Calculated properties

formula; system; method; remark; result
Sn(NMe2)4 adsorbed on a free monolayer of WS2; not dissociated, surface concentration 0.72E14 cm-2; r²SCAN+rVV10; -; "net Bader charge on the adsorbate 0.02 e; vacuum level shift on adsorption -0.39 eV"
CHCHCHCHCHCH adsorbed on Pt(111); -; rev-vdW-DF2; -; "net Bader charge on the adsorbate -0.01 e; work function change on adsorption (one adsorbate per 1.29 nm²) -1.14 eV; highest harmonic wavenumber of the adsorbate 3049 cm-1"
CH3 on Me-amd-precovered Ir(111) (2.5 Me-amd/nm²); 1.61 nm² cell, Me-amd: N,N'-dimethylacetamidinate; rev-vdW-DF2; -; "net Bader charge on the adsorbate -0.20 e; work function change on adsorption 0.01 eV; highest harmonic wavenumber of the adsorbate 2988 cm-1"
atomic Cl on Si-terminated Mo3Si(110) with 5.9 Si per nm² preadsorbed; periodic surface cell of 1.35 square nanometres; rev-vdW-DF2; -; "net Bader charge on the adsorbate -0.73 e; work function change on adsorption 0.28 eV; highest harmonic wavenumber of the adsorbate 304 cm-1"
Ru(hfac)2(CO)2 adsorbed on Ru(0001) precovered with 15.7 Zn per nm²; 1.59 nm² cell, hfac: hexafluoroacetylacetonate; rev-vdW-DF2; -; "net Bader charge on the adsorbate -0.13 e; work function change on adsorption -0.01 eV; highest harmonic wavenumber of the adsorbate 3160 cm-1"
NH2 adsorbed at the bare (100) facet of NiO; not dissociated, surface concentration 0.73E14 cm-2; r²SCAN+rVV10; no Hubbard U; "net Bader charge on the adsorbate -0.20 e; vacuum level shift on adsorption -0.29 eV; magnitude of the adsorbate's Hirshfeld spin moment 0.66 μB"
SiH4_ad on the NiSi(111) facet terminated by both Ni and Si and already bearing PF3 at a surface density of 2.6 nm⁻²; periodic surface cell of 1.16 square nanometres; rev-vdW-DF2; -; "net Bader charge on the adsorbate 0.03 e; work function change on adsorption -0.15 eV; highest harmonic wavenumber of the adsorbate 2191 cm-1"
cyclo[C(C)CHCHCHCH]* on Si-terminated HfSi(210) (b < c < a setting); -; rev-vdW-DF2; -; "net Bader charge on the adsorbate -1.74 e; work function change on adsorption (one adsorbate per 1.07 nm²) -0.22 eV; highest harmonic wavenumber of the adsorbate 3145 cm-1"